Computed values

mBEEF predicts that trigonal LiCaZnF6 (P312) (in the unit cell of LiSrZnF6) (remark: doubtful: a missing or small moment may come from starting with too little spin, or none) has a density of states N(E) averaged over approximately EF ± 0.2 eV of 1.115 states/eV per atom.